Task: estimate the DFT-PBE result for the (11-20) surface of MgCdSe2 (P3m1) (6.5 Å film).
Answer: electron affinity (EA) 3.8 eV